2H-MoTe2 (P63/mmc), interstitial H by r2SCAN+rVV10 → d_min(H–Mo), q = 0 1.88 Å